Calculated properties

Formula, Symmetry, Method, Remark, Highest Γ-point phonon frequency [cm^-1]
Hf2C, "Fd-3m, no. 227", r2SCAN meta-GGA, without LO-TO splitting, 678